Calculated properties

formula & space group & theory & N(E$_{F}$) with SOC [per eV per atom] \\
\hline
potassium plutonium oxide (K$_{2}$Pu$_{3}$O$_{6}$) & C2/m, No. 12 & r2SCAN & 0.49 \\